Calculated properties

compound & space group & system & method & remark & result & expt. \\
\hline
Cu$_7$Ni & No. 12 & (001) biaxial strain, ε = +2.4% & GGA-PBEsol & - & density of states within about 0.2 eV of the Fermi level 0.373 states/eV per atom; energy relative to the unstrained cell 11.45 meV/atom; mean in-plane stress, positive in tension 6.621 GPa & - \\
hcp Mn & P63/mmc & - & r²SCAN & - & density of states within about 0.2 eV of the Fermi level 1.322 states/eV per atom; mean Fermi velocity 3.199 10⁵ m/s & - \\
Au2Sn & P63/mmc & - & DFT-LDA & - & density of states within about 0.2 eV of the Fermi level 0.347 states/eV per atom & - \\
Pt$_3$Pd & No. 166 & keeping the PdNi$_3$ lattice & PW91 & - & density of states within about 0.2 eV of the Fermi level 1.171 states/eV per atom; mean Fermi velocity 5.327 10⁵ m/s & - \\
γ-CuTi & No. 129 & - & GGA-PBE & - & density of states within about 0.2 eV of the Fermi level 0.599 states/eV per atom; mean Fermi velocity 3.938 10⁵ m/s & - \\
Pd3Au3Sn2 & R-3m & - & PW91 & - & density of states within about 0.2 eV of the Fermi level 0.407 states/eV per atom & - \\
Ir2PtPdSi4 & Pm & - & r²SCAN & - & density of states within about 0.2 eV of the Fermi level 0.132 states/eV per atom & - \\
alpha′-FeCo & - & - & r²SCAN & - & density of states within about 0.2 eV of the Fermi level 0.411 states/eV per atom; mean Fermi velocity 5.339 10⁵ m/s; spin polarisation near the Fermi level -33.62 %; largest spin moment on one atom 3.012 μB & ordered moment 2.9 μB (for Fe) \\
TaHf & No. 65 & [001]–[010] shear strain: +4.5% & LDA (VWN) & - & density of states within about 0.2 eV of the Fermi level 1.705 states/eV per atom; mean Fermi velocity 4.056 10⁵ m/s & - \\
IrSi2 & Fm-3m & -1.2% uniaxial strain along [001] & r²SCAN & - & density of states within about 0.2 eV of the Fermi level 0.318 states/eV per atom; mean Fermi velocity 8.635 10⁵ m/s; energy relative to the unstrained cell 0.015 meV/atom; uniaxial stress, positive in tension -0.212 GPa & - \\
ordered Hf$_{0.5}$Zr$_{0.5}$N & No. 123 & keeping the HfTiN$_2$ lattice & r2SCAN+rVV10 & - & density of states within about 0.2 eV of the Fermi level 0.261 states/eV per atom; mean Fermi velocity 11.64 10⁵ m/s & - \\
MoWCdO$_6$ & - & 2D sheet & r²SCAN & - & density of states within about 0.2 eV of the Fermi level 0.334 states/eV per atom & - \\
PtNiSi & I-4m2 & on the lattice of PtPdSi & rSCAN & - & density of states within about 0.2 eV of the Fermi level 0.513 states/eV per atom; mean Fermi velocity 5.725 10⁵ m/s; spin polarisation near the Fermi level 0.83 %; largest spin moment on one atom 0.148 μB & - \\
NbTa$_2$N$_3$ & No. 8 & (001) biaxial strain, ε = +1% & GGA-PBE & doubtful & density of states within about 0.2 eV of the Fermi level 0.049 states/eV per atom & - \\
ilmenite-type silver bismuthate & - & +3.6% axial strain along [0001] at fixed cross-section & r²SCAN & - & density of states within about 0.2 eV of the Fermi level 0.583 states/eV per atom; energy relative to the unstrained cell 4.547 meV/atom; uniaxial stress, positive in tension 2.763 GPa & - \\
Zn$_2$BeSe$_3$ & No. 71 & - & DFT-LDA & doubtful & density of states within about 0.2 eV of the Fermi level 0.170 states/eV per atom & - \\
Fe3Sn & P63/mmc & spins alternating (0001) planes & r²SCAN & - & density of states within about 0.2 eV of the Fermi level 0.731 states/eV per atom; largest spin moment on one atom 2.534 μB & Fe3Sn (D0_19, P63/mmc): ordered moment 2.27 μB (for Fe, 77 K) \\
RuBiO$_3$ & No. 161 & (11$\bar{2}$0)-plane biaxial strain: +2%, cell clamped out of plane & GGA-PBE & - & density of states within about 0.2 eV of the Fermi level 0.689 states/eV per atom & - \\
Cu$_3$S$_2$ & No. 99 & - & DFT-LDA & - & density of states within about 0.2 eV of the Fermi level 0.621 states/eV per atom & - \\
Sn$_3$LiO$_4$ & No. 65 & under an applied pressure of 20 GPa & GGA-PBE & - & density of states within about 0.2 eV of the Fermi level 0.255 states/eV per atom & - \\
Al$_5$CuNi$_3$Rh & No. 99 & - & DFT-LDA & - & density of states within about 0.2 eV of the Fermi level 0.357 states/eV per atom & - \\
AgIn & P4/mmm & +1% biaxial strain in the (100) plane & r2SCAN+D3(BJ) & - & density of states within about 0.2 eV of the Fermi level 0.314 states/eV per atom; mean Fermi velocity 12.37 10⁵ m/s & - \\
MoNb & No. 35 & (001) biaxial strain, ε = -1.5% & GGA-PBEsol & - & density of states within about 0.2 eV of the Fermi level 0.618 states/eV per atom; energy relative to the unstrained cell 8.398 meV/atom; mean in-plane stress, positive in tension -5.475 GPa & - \\
CrTiP & No. 189 & - & GGA-PBEsol & - & density of states within about 0.2 eV of the Fermi level 0.529 states/eV per atom & - \\
ordered Hf$_{0.5}$Ti$_{0.5}$SeTe & - & 2D sheet, -2% equibiaxial in-plane strain & GGA-PBEsol & - & density of states within about 0.2 eV of the Fermi level 0.395 states/eV per atom; energy relative to the unstrained cell 7.051 meV/atom; mean in-plane stress, positive in tension -1.392 N/m & - \\
Pt$_2$Fe$_5$Os & No. 65 & - & GGA-PBEsol & - & density of states within about 0.2 eV of the Fermi level 1.220 states/eV per atom; spin polarisation near the Fermi level -1.10 %; largest spin moment on one atom 2.635 μB & - \\
Ni$_2$LuSi$_2$ & No. 139 & - & r²SCAN & - & density of states within about 0.2 eV of the Fermi level 0.567 states/eV per atom & - \\
PdHgPb4 & I422 & -2% uniaxial strain along [001] & optB88-vdW & - & density of states within about 0.2 eV of the Fermi level 0.408 states/eV per atom; energy relative to the unstrained cell 1.628 meV/atom; uniaxial stress, positive in tension -1.047 GPa & - \\
FeCu$_3$Si$_4$ & No. 146 & under an applied pressure of 5 GPa & GGA-PBE & - & density of states within about 0.2 eV of the Fermi level 0.422 states/eV per atom & - \\
B2 cobalt aluminide & No. 221 & uniaxial strain ε = +2% along [111] & r²SCAN & - & density of states within about 0.2 eV of the Fermi level 0.368 states/eV per atom; mean Fermi velocity 3.179 10⁵ m/s; energy relative to the unstrained cell 4.848 meV/atom; uniaxial stress, positive in tension 6.948 GPa & - \\
PbSiCSn & R3m & +1.5% shear strain between [1-100] and [0001] & r2SCAN+rVV10 & - & density of states within about 0.2 eV of the Fermi level 0.339 states/eV per atom; mean Fermi velocity 8.522 10⁵ m/s; energy relative to the unstrained cell -0.119 meV/atom; shear stress -0.091 GPa & - \\
FeB-type HfSi & Pnma & +1.2% biaxial strain in the (100) plane & RPBE & - & density of states within about 0.2 eV of the Fermi level 0.217 states/eV per atom & - \\